Computed values

HSE06 on r2SCAN geometries run on amorphous Ga-Zn oxide (Ga:Zn = 1:1), O atom (bonded to 1 Ga and 2 Zn; 3.90 Å from the defect) at interstitial H (charge +1; as a hydroxyl; nearest metals Ga at 2.4 Å, Ga at 2.4 Å, Zn at 2.5 Å, Zn at 2.6 Å and Zn at 2.9 Å) (remark: such values missed their lab check; a learned potential made the glass; the sign means little, as η is near 1) finished: electric quadrupole coupling constant C_Q of the O-17 nucleus = 4.75 MHz
r2SCAN on HSE06 geometries run on elemental silicon-I, Cr–Zn defect pair (Crᵢ–Zn_Si), charge +1, spin 3/2, about C3v symmetry, nucleus: Si with 3 Si at 2.36 Å, 1 Zn at 2.55 Å and 1 Cr at 2.61 Å, 2.61 Å from the atom with the most spin, mean of 3 alike (remark: may be spin-contaminated; the isotropic part lacks core polarization) finished: isotropic hyperfine constant a(²⁹Si) = 22.7 MHz, ²⁹Si anisotropic HFCC A_aniso (A∥ = A_iso + 2A_aniso) = 4.95 MHz